Computed values

monoclinic (P21/c) ZrO2, clamped to the polar phase's (111) plane at 0% biaxial strain, in its own lowest orientation by r2SCAN+rVV10 (remark: the monoclinic phase is strongly distorted) => ECN of Zr 6.2, mean bond distance of Zr to its bonded neighbours 2.131 Å, ECN of O 3.2, mean bond distance of O to its bonded neighbours 2.135 Å